Within PBEsol ΔSCF on r2SCAN+rVV10 geometries, an O atom (in O2S; bonded to S) of reacted SO2 (turned into CH3O2S (with CH3 from the slab, on Si)) on α-cristobalite SiO2(101) with OSiMe3 and OH coverages of 2.4 and 2.4 nm⁻² (adsorption density 0.61 nm⁻²) (remark: its lab check passed, but had no case like this; one of several forms of this termination; other products may be lower) is found to have an O 1s binding energy (referenced to the vacuum level of the adsorbate-free surface, calibrated to one measured line) of 536.11 eV and a ΔBE(O 1s) vs. the substrate peak of -1.11 eV. A surface O atom (bonded to H and 3 Y; 0.6 Å below the adsorbate-free surface's top heavy atom) beside reacted EtSH (split into C2H5S (on Y) and H (on O)) on hydroxylated bixbyite Y2O3(111) surface with 3.1 bridging OH groups per nm² (adsorption density 0.52 nm⁻²) was studied in HSE06 ΔSCF on r2SCAN+rVV10 geometries (remark: its lab check passed, but had no case like this; other products may be lower), where its O 1s binding energy (referenced to the vacuum level of the adsorbate-free surface, calibrated to one measured line) equals 535.70 eV and its ΔBE(O 1s) vs. the substrate peak equals 2.89 eV. An O atom (bonded to 1 Al at 1.71 Å and 2 Zr at 1.99 to 2.74 Å; bonded to the added Al; 2.1 Å into the monoclinic ZrO2(010) from the electrode's outer plane) at Al on Ti's site (1.0 Å outside the electrode's outer plane) in a stack of monoclinic ZrO2(010) sandwiched between TiN(001) electrodes with an excess of 5.5 O atoms/nm² was studied in r2SCAN ΔSCF (remark: atoms' shifts narrowly missed their lab check; one small model of the interface; atoms move off their sites; the oxide's binding energies are probably too high), where its O 1s BE (vs. E_F, calibrated to one measured line) equals 530.34 eV. A surface O atom (bonded to 2 Hf; level with the adsorbate-free surface's top heavy atom) beside reacted Cl2 (split into Cl (on Hf) and Cl (on O)) on clean m-HfO2(001) (adsorption density 0.95 nm⁻²) was studied in PBEsol ΔSCF on r2SCAN+rVV10 geometries (remark: its lab check passed, but had no case like this; the surface is metastable, as it has a lower form; other products may be lower), where its O 1s binding energy (referenced to the vacuum level of the adsorbate-free surface, calibrated to one measured line) equals 535.21 eV and its ΔBE(O 1s) vs. the substrate peak equals -0.97 eV. Within HSE06 ΔSCF on r2SCAN+rVV10 geometries, a surface O atom (bonded to H and In; accepting an H bond from F; 0.2 Å above the adsorbate-free surface's top heavy atom) beside intact adsorbed HF on a-InGaZnO4 (6.9 OH/nm²) (adsorption density 0.86 nm⁻²) (remark: its lab check passed, but had no case like this; one small patch, and a learned potential made the glass; the surface is metastable, as it has a lower form; at best metastable, as a reacted form is lower; a bond of the surface opens) is found to have an O 1s binding energy (referenced to the vacuum level of the adsorbate-free surface, calibrated to one measured line) of 536.42 eV and a ΔBE(O 1s) vs. the substrate peak of 1.88 eV. A surface O atom (bonded to H and Al, and to Zr of the adsorbate; 0.2 Å above the adsorbate-free surface's top heavy atom) beside reacted Zr(NMe2)4 (turned into C8H25N4Zr (with H from the slab, on O)) on a-Al2O3 (7.2 OH/nm²) (adsorption density 0.45 nm⁻²) was studied in HSE06 ΔSCF on r2SCAN+rVV10 geometries (remark: its lab check passed, but had no case like this; one small patch, and a learned potential made the glass; the surface is metastable, as it has a lower form; other products may be lower), where its O 1s binding energy (referenced to the vacuum level of the adsorbate-free surface, calibrated to one measured line) equals 537.07 eV and its ΔBE(O 1s) vs. the substrate peak equals 1.08 eV. An O atom (bonded to 2 Ge of the surface) of reacted O3 (split into O (on Ge) and O2 (on Ge)) on Ge(100)-(2×1) with every dimer capped by one OH and one H, the OH groups aligned on one side of the row (adsorption density 0.78 nm⁻²) was studied in r2SCAN ΔSCF on r2SCAN+rVV10 geometries (remark: other products may be lower), where its O 1s binding energy (referenced to the vacuum level of the adsorbate-free surface, calibrated to one measured line) equals 535.03 eV. A surface O atom (bonded to 3 Zn; 2.8 Å below the adsorbate-free surface's top heavy atom; one of 2 alike) beside reacted SiHCl3 (split into Cl2HSi (on O) and Cl (on Zn)) on fluorinated hexagonal (wurtzite) ZnO(10-10) with a surface F density of 11.9 nm⁻² (adsorption density 0.75 nm⁻²) was studied in HSE06 ΔSCF on r2SCAN+rVV10 geometries (remark: its lab check passed, but had no case like this; the surface is metastable, as it has a lower form; other products may be lower), where its O 1s binding energy (referenced to the vacuum level of the adsorbate-free surface, calibrated to one measured line) equals 536.29 eV and its ΔBE(O 1s) vs. the substrate peak equals -0.96 eV. Within PBEsol ΔSCF on r2SCAN+rVV10 geometries, an O atom (bonded to N of the surface) of reacted O2 (split into O (on N) and O (on Si)) on amorphous Si2N2O terminated with 1.7 NH2, 3.4 OH and 3.4 NH per nm² (adsorption density 0.85 nm⁻²) (remark: its lab check passed, but had no case like this; one small patch, and a learned potential made the glass; the surface is metastable, as it has a lower form; other products may be lower; less sure, as electrons probably drifted into a level that the hole pulls down) is found to have an O 1s binding energy (referenced to the vacuum level of the adsorbate-free surface, calibrated to one measured line) of 537.87 eV and a ΔBE(O 1s) vs. the substrate peak of 1.52 eV. An O atom (bonded to 3 Al at 1.81 to 1.99 Å and 1 Ta at 2.19 Å; 2.0 Å into the amorphous Al2O3 from the electrode's outer plane) in a stack of metal-insulator-metal stack (amorphous Al2O3, TaN(001) electrodes) was studied in PBEsol ΔSCF on r2SCAN geometries (remark: atoms' shifts narrowly missed their lab check; one small model of the interface; the stack has a lower, rebuilt form; the oxide's binding energies are probably too high), where its O 1s BE (vs. E_F, calibrated to one measured line) equals 532.31 eV. An O atom (bonded to C; one of 3 alike) of intact adsorbed Cr(CO)6 on (0001) face of ruthenium with 25% of its hcp hollows filled by oxygen in a 2×2 superstructure (adsorption density 0.99 nm⁻²) was studied in PBEsol ΔSCF on r2SCAN+rVV10 geometries (remark: its lab check passed, but had no case like this; at best metastable, as a reacted form is lower), where its O 1s binding energy (referenced to the Fermi level, calibrated to one measured line) equals 532.93 eV. Within PBEsol ΔSCF on r2SCAN+rVV10 geometries, an O atom (bonded to C, and to 2 La of the surface) of intact adsorbed acetic acid on hydroxylated hexagonal La2O3(0001) (10.0 OH/nm²) (adsorption density 0.83 nm⁻²) (remark: its lab check passed, but had no case like this; one of several forms of this termination; the surface is metastable, as it has a lower form; at best metastable, as a reacted form is lower; a bond of the surface opens; a little less sure, as it converged slowly) is found to have an O 1s binding energy (referenced to the vacuum level of the adsorbate-free surface, calibrated to one measured line) of 534.35 eV.